Calculations on Si(NH2)3-N(CH3)2(aq) (prior to attack on the bond marked by the dash) with ωB97M-V/SMD//B3LYP-D4 yield a Si-N Wiberg bond order (bond to the leaving group) of 0.76, an intrinsic atomic orbital charge on the central Si of 1.71 e, an intrinsic atomic orbital charge on the leaving N of -0.70 e, a HOMO energy of -8.281 eV and a LUMO energy (may be a diffuse state) of 0.915 eV. Calculations on TS3 of the aqueous Si(NHSiH3)(NH2)2-NHSiH3 + OH⁻ reaction (Si–N cleavage, cluster model of SiN_x) (3 further explicit waters, etchant at 1 mol/L, associative path; at this point: Si-N breaks) with ωB97M-V/SMD//B3LYP-D4 yield a Si-N Wiberg bond order (bond to the leaving group) of 0.20, an intrinsic atomic orbital charge on the central Si of 1.75 e and an intrinsic atomic orbital charge on the leaving N of -0.99 e. With ωB97M-V/SMD//B3LYP-D4, we obtain for the second transition state in the aqueous cleavage of the Si-N bond of Si(NH2)2(OH)-NHSiH3 (a cluster model of silicon nitride) by acid hydrolysis with H3O⁺ (3 further explicit waters, etchant at 1 mol/L, associative path; at this point: 3 H transfers) a Si-N Wiberg bond order (bond to the leaving group) of 0.75, an intrinsic atomic orbital charge on the central Si of 1.77 e and an intrinsic atomic orbital charge on the leaving N of -1.18 e. With ωB97M-V/SMD//B3LYP-D4, we obtain for the third intermediate in the aqueous cleavage of the Si-N bond of Si(OSiH3)2(NH2)-NHSiH3 (a cluster model of silicon oxynitride) by acid hydrolysis with H3O⁺ (3 further explicit waters, etchant at 1 mol/L, associative path; at this point: adduct) a Si-N Wiberg bond order (bond to the leaving group) of 0.45, an intrinsic atomic orbital charge on the central Si of 1.84 e and an intrinsic atomic orbital charge on the leaving N of -0.93 e. Calculations on the second transition state in the aqueous cleavage of the Si-N bond of Si(CH3)3-NHSiH3 (a cluster model of SiCN) by acid hydrolysis with H3O⁺ (3 further explicit waters, etchant at 1 mol/L, associative path; at this point: Si-N breaks) with ωB97M-V/SMD//B3LYP-D4 yield a Si-N Wiberg bond order (bond to the leaving group) of 0.16, an intrinsic atomic orbital charge on the central Si of 1.51 e and an intrinsic atomic orbital charge on the leaving N of -0.98 e. Calculations on the third intermediate in the aqueous cleavage of the Si-N bond of Si(NH2)2(OH)-N(SiH3)2 (a cluster model of silicon nitride) by water (helped by H3PO4) (3 further explicit waters, etchant at 1 mol/L, associative path; at this point: adduct) with ωB97M-V/SMD//B3LYP-D4 yield a Si-N Wiberg bond order (bond to the leaving group) of 0.63, an intrinsic atomic orbital charge on the central Si of 1.75 e and an intrinsic atomic orbital charge on the leaving N of -1.32 e. Calculations on the first transition state in the aqueous cleavage of the Si-N bond of SiH2(NH2)-NHSiH3 (a cluster model of hydrogen-rich nitride or polysilazane) by OH⁻ (3 further explicit waters, etchant at 1 mol/L, associative path; at this point: Si-O forms and H transfer) with ωB97M-V/SMD//B3LYP-D4 yield a Si-N Wiberg bond order (bond to the leaving group) of 0.79, an intrinsic atomic orbital charge on the central Si of 1.23 e, an intrinsic atomic orbital charge on the leaving N of -1.18 e and a Si-O Wiberg bond order (forming bond) of 0.18. With ωB97M-V/SMD//B3LYP-D4, we obtain for the second transition state in the aqueous cleavage of the Si-N bond of Si(OH)3-NHSiH3 (a cluster model of silicon nitride) by acid hydrolysis with H3O⁺ (3 further explicit waters, etchant at 1 mol/L, associative path; at this point: H transfer) a Si-N Wiberg bond order (bond to the leaving group) of 0.43, an intrinsic atomic orbital charge on the central Si of 1.86 e and an intrinsic atomic orbital charge on the leaving N of -0.93 e. Calculations on the second intermediate in the aqueous cleavage of the Si-N bond of Si(NHSiH3)3-NH2 (a cluster model of silicon nitride) by OH⁻ with N(CH3)4⁺ (3 further explicit waters, etchant at 1 mol/L, its parts already together, associative path; at this point: adduct) with ωB97M-V/SMD//B3LYP-D4 yield a Si-N Wiberg bond order (bond to the leaving group) of 0.32, an intrinsic atomic orbital charge on the central Si of 1.71 e, an intrinsic atomic orbital charge on the leaving N of -0.76 e and a Si-O Wiberg bond order (new bond) of 0.73. Calculations on the third transition state in the aqueous cleavage of the Si-N bond of Si(NHSiH3)F2-NHSiH3 (a cluster model of silicon nitride) by water (3 further explicit waters, in pure water, associative path; at this point: H transfer) with ωB97M-V/SMD//B3LYP-D4 yield a Si-N Wiberg bond order (bond to the leaving group) of 0.62, an intrinsic atomic orbital charge on the central Si of 1.87 e and an intrinsic atomic orbital charge on the leaving N of -1.10 e. With ωB97M-V/SMD//B3LYP-D4, we obtain for the third intermediate in the aqueous cleavage of the Si-N bond of Si(NH2)3-NH2 (a cluster model of silicon nitride) by HO2⁻ (keeping its O-O bond) (3 further explicit waters, etchant at 1 mol/L, associative path; at this point: adduct) a Si-N Wiberg bond order (bond to the leaving group) of 0.34, an intrinsic atomic orbital charge on the central Si of 1.71 e, an intrinsic atomic orbital charge on the leaving N of -0.77 e and a Si-O Wiberg bond order (new bond) of 0.58. Calculations on the fifth transition state in the aqueous cleavage of the Si-N bond of Si(NH2)2F-NHSiH3 (a cluster model of silicon nitride) by acid hydrolysis with H3O⁺ (2 further explicit waters, etchant at 1 mol/L, associative path; at this point: Si-N breaks) with ωB97M-V/SMD//B3LYP-D4 yield a Si-N Wiberg bond order (bond to the leaving group) of 0.08, an intrinsic atomic orbital charge on the central Si of 1.90 e and an intrinsic atomic orbital charge on the leaving N of -1.01 e. Calculations on the third transition state in the aqueous cleavage of the Si-N bond of Si(NH2)3-N(SiH3)2 (a cluster model of silicon nitride) by HF with H3O⁺ (3 further explicit waters, etchant at 1 mol/L, its parts already together, associative path; at this point: H transfer) with ωB97M-V/SMD//B3LYP-D4 yield a Si-N Wiberg bond order (bond to the leaving group) of 0.71, an intrinsic atomic orbital charge on the central Si of 1.75 e and an intrinsic atomic orbital charge on the leaving N of -1.34 e. With ωB97M-V/SMD//B3LYP-D4, we obtain for the fifth transition state in the aqueous cleavage of the Si-N bond of Si(NHSiH3)2F-NHSiH3 (a cluster model of silicon nitride) by HF with HCl (3 further explicit waters, etchant at 1 mol/L, its parts already together, associative path; at this point: 2 H transfers) a Si-N Wiberg bond order (bond to the leaving group) of 0.44, an intrinsic atomic orbital charge on the central Si of 1.81 e and an intrinsic atomic orbital charge on the leaving N of -0.91 e. With ωB97M-V/SMD//B3LYP-D4, we obtain for the first intermediate in the aqueous cleavage of the Si-N bond of Si(NH2)2-NH in the ring Si(NH2)2NH(SiH2NH)2 (a cluster model of silicon nitride) by water (helped by H3PO4) (3 further explicit waters, etchant at 1 mol/L, associative path; at this point: adduct) a Si-N Wiberg bond order (bond to the leaving group) of 0.78, an intrinsic atomic orbital charge on the central Si of 1.72 e, an intrinsic atomic orbital charge on the leaving N of -1.19 e and a Si-O Wiberg bond order (new bond) of 0.34. With ωB97M-V/SMD//B3LYP-D4, we obtain for the third intermediate in the aqueous cleavage of the Si-N bond of Si(NHSiH3)2F-NHSiH3 (a cluster model of silicon nitride) by water (helped by HF) (3 further explicit waters, etchant at 1 mol/L, associative path; at this point: adduct) a Si-N Wiberg bond order (bond to the leaving group) of 0.42, an intrinsic atomic orbital charge on the central Si of 1.79 e, an intrinsic atomic orbital charge on the leaving N of -0.94 e and a Si-O Wiberg bond order (new bond) of 0.67. Calculations on the second transition state in the aqueous cleavage of the Si-N bond of Si(OH)3-NHSiH3 (a cluster model of silicon nitride) by HF with H3PO4 (3 further explicit waters, etchant at 1 mol/L, its parts already together, associative path; at this point: Si-N breaks) with ωB97M-V/SMD//B3LYP-D4 yield a Si-N Wiberg bond order (bond to the leaving group) of 0.17, an intrinsic atomic orbital charge on the central Si of 1.96 e and an intrinsic atomic orbital charge on the leaving N of -1.00 e. With ωB97M-V/SMD//B3LYP-D4, we obtain for the first intermediate in the aqueous cleavage of the Si-N bond of Si(OH)2-NH in the ring Si(OH)2NH(SiH2NH)2 (a cluster model of silicon nitride) by H3PO4 (3 further explicit waters, etchant at 1 mol/L, associative path; at this point: adduct) a Si-N Wiberg bond order (bond to the leaving group) of 0.74, an intrinsic atomic orbital charge on the central Si of 1.80 e and an intrinsic atomic orbital charge on the leaving N of -1.19 e. With ωB97M-V/SMD//B3LYP-D4, we obtain for the first intermediate in the H3PO4-assisted hydrolysis of the Si-N bond of the silicon nitride cluster model SiF3-N(SiH3)2 in aqueous solution (3 further explicit waters, etchant at 1 mol/L, associative path; at this point: adduct) a Si-N Wiberg bond order (bond to the leaving group) of 0.74, an intrinsic atomic orbital charge on the central Si of 1.98 e, an intrinsic atomic orbital charge on the leaving N of -1.33 e and a Si-O Wiberg bond order (new bond) of 0.55. With ωB97M-V/SMD//B3LYP-D4, we obtain for the third intermediate in the aqueous cleavage of the Si-N bond of Si(NHSiH3)2(OH)-NHSiH3 (a cluster model of silicon nitride) by HF with H3PO4 (3 further explicit waters, etchant at 1 mol/L, its parts already together, associative path; at this point: adduct) a Si-N Wiberg bond order (bond to the leaving group) of 0.42, an intrinsic atomic orbital charge on the central Si of 1.78 e, an intrinsic atomic orbital charge on the leaving N of -0.92 e and a Si-F Wiberg bond order (new bond) of 0.49. Calculations on the third transition state in the aqueous cleavage of the Si-N bond of Si(NH2)3-NHSi(CH3)3 (a cluster model of SiCN) by water (3 further explicit waters, in pure water, associative path; at this point: H transfer) with ωB97M-V/SMD//B3LYP-D4 yield a Si-N Wiberg bond order (bond to the leaving group) of 0.43, an intrinsic atomic orbital charge on the central Si of 1.71 e and an intrinsic atomic orbital charge on the leaving N of -0.93 e. With ωB97M-V/SMD//B3LYP-D4, we obtain for the fourth transition state in the aqueous cleavage of the Si-N bond of Si(NH2)3-N(SiH3)2 (a cluster model of silicon nitride) by water (helped by H3PO4) (3 further explicit waters, etchant at 1 mol/L, associative path; at this point: Si-O forms and H transfer) a Si-N Wiberg bond order (bond to the leaving group) of 0.75, an intrinsic atomic orbital charge on the central Si of 1.75 e, an intrinsic atomic orbital charge on the leaving N of -1.33 e and a Si-O Wiberg bond order (forming bond) of 0.04. With ωB97M-V/SMD//B3LYP-D4, we obtain for the first transition state in the aqueous cleavage of the Si-N bond of Si(NHSiH3)2F-NHSiH3 (a cluster model of silicon nitride) by H2PO4⁻ (3 further explicit waters, etchant at 1 mol/L, associative path; at this point: Si-O forms) a Si-N Wiberg bond order (bond to the leaving group) of 0.71, an intrinsic atomic orbital charge on the central Si of 1.81 e, an intrinsic atomic orbital charge on the leaving N of -1.17 e and a Si-O Wiberg bond order (forming bond) of 0.14. Calculations on the third intermediate in the aqueous cleavage of the Si-N bond of SiF3-N(SiH3)2 (a cluster model of silicon nitride) by HF2⁻ with NH4⁺ (3 further explicit waters, etchant at 1 mol/L, its parts already together, associative path; at this point: adduct) with ωB97M-V/SMD//B3LYP-D4 yield a Si-N Wiberg bond order (bond to the leaving group) of 0.41, an intrinsic atomic orbital charge on the central Si of 1.98 e and an intrinsic atomic orbital charge on the leaving N of -1.10 e.